With PBEsol, we obtain for tetragonal Sc2IrAg (P4/mmm) a DOS within ~0.4 eV of E_F of 0.624 states/eV per atom. With r2SCAN, we obtain for a neutral Pd vacancy (12-fold site) in CaLaPd5As2 (P4/mmm) (36-atom cell) a DOS within ~0.4 eV of E_F of 0.373 states/eV per atom. With HSE06, we obtain for the Ga_La^{0} defect (6-fold site) in tetragonal La5Ga2Sn (I4/mcm) (supercell of 32 atoms) a DOS within ~0.4 eV of E_F of 0.666 states/eV per atom. Calculations on Al substituting for Si (3-fold site) in Hf3Ni2Si4 (C2/m) (1 in 12) with HSE06 yield a DOS within ~0.4 eV of E_F of 0.270 states/eV per atom. Calculations on the Ru_Rh defect in cubic PdRh2Se4 (Fd-3m) (25% Ru-doped) with MS-PBEl yield a DOS within ~0.4 eV of E_F of 0.576 states/eV per atom. With r²SCAN+SOC, we obtain for tetragonal CaIr2Sn2 (P4/nmm) a DOS within ~0.4 eV of E_F of 0.450 states/eV per atom. With HSE06, we obtain for rhombohedral Sc4IrCoNi2 (R-3m) a DOS within ~0.4 eV of E_F of 0.476 states/eV per atom. With MS-B86bl, we obtain for the Ga_Ge defect in rhombohedral Li2BaCd2Ge2 (R-3m) (on 1 of 8 sublattice sites) a DOS within ~0.4 eV of E_F of 0.292 states/eV per atom. With HSE06, we obtain for Mg substituting for In in La4InGa2 (R-3m) (1 in 4) a DOS within ~0.4 eV of E_F of 0.756 states/eV per atom. Calculations on tetragonal Ba2IrCuO6 (I4/m) with r2SCAN (remark: doubtful) yield a DOS within ~0.4 eV of E_F of 0.414 states/eV per atom and a maximum local spin moment of 1.463 μB. Calculations on rhombohedral CrTi3TaC5 (R3m) with r2SCAN yield a DOS within ~0.4 eV of E_F of 0.287 states/eV per atom, a spin polarization around the Fermi energy of 39.60 % and a maximum local spin moment of 2.120 μB. With r²SCAN+rVV10, we obtain for the Cu_Au defect (6-fold site) in orthorhombic Au7ZnIn2Sb2 (Fmmm) (on 1 of 14 sublattice sites) a DOS within ~0.4 eV of E_F of 0.345 states/eV per atom. Calculations on the V_Zn^{0} defect (site 2 of 3) in monoclinic Ag6Zn6Sn (C2/m) (supercell of 26 atoms) with r2SCAN yield a DOS within ~0.4 eV of E_F of 0.283 states/eV per atom. With optB86b-vdW, we obtain for the Ga_i^{0} defect in tetragonal La2GaAl7 (P4mm) (supercell of 30 atoms) a DOS within ~0.4 eV of E_F of 0.497 states/eV per atom. Calculations on monoclinic NbSn2PtS8 (P2/m) with vdW-DF2 yield a DOS within ~0.4 eV of E_F of 0.321 states/eV per atom. Calculations on Zr3N2 (Immm) with HSE06 yield a DOS within ~0.4 eV of E_F of 0.342 states/eV per atom. With r²SCAN+rVV10, we obtain for a neutral Cr vacancy in Zr3Cr2N5 (C2/m) (30-atom cell) a DOS within ~0.4 eV of E_F of 0.252 states/eV per atom, a spin polarization around the Fermi energy of -3.69 %, a total magnetic moment per cell of 11.46 μB and a maximum local spin moment of 2.429 μB. Calculations on Co substituting for Pd in Fe3PtPdNi3 (P4mm) (1 in 4) with r2SCAN yield a DOS within ~0.4 eV of E_F of 0.726 states/eV per atom, a spin polarization around the Fermi energy of -60.41 %, a total magnetic moment per cell of 48.77 μB and a maximum local spin moment of 3.208 μB. Calculations on the Sb_Si defect (site 1 of 2) in trigonal Ti2SiMoC4 (P3m1) (on 1 of 6 sublattice sites) with HSE06 yield a DOS within ~0.4 eV of E_F of 0.279 states/eV per atom. Calculations on the V_Zn^{0} defect (13-fold site) in tetragonal BaLa2Zn3 (P4/mmm) (supercell of 24 atoms) with HISS yield a DOS within ~0.4 eV of E_F of 0.724 states/eV per atom. Calculations on the W_Zr defect in tetragonal MgZr2As2 (P4/mbm) (on 1 of 12 sublattice sites) with HSE06 yield a DOS within ~0.4 eV of E_F of 0.365 states/eV per atom. Calculations on a neutral Ni vacancy in TiPdNi4 (F-43m) (24-atom cell) with HSE06 yield a DOS within ~0.4 eV of E_F of 0.380 states/eV per atom, a spin polarization around the Fermi energy of -18.20 %, a total magnetic moment per cell of 5.967 μB and a maximum local spin moment of 0.800 μB. Calculations on the Cr_Mn defect in cubic MnCo3Se4 (P-43m) (on 1 of 4 sublattice sites) with LDA yield a DOS within ~0.4 eV of E_F of 0.892 states/eV per atom, a spin polarization around the Fermi energy of -1.43 %, a total magnetic moment per cell of 6.381 μB and a maximum local spin moment of 1.753 μB. Calculations on TiVCrMn (P4mm) with r²SCAN+rVV10 yield a DOS within ~0.4 eV of E_F of 1.090 states/eV per atom.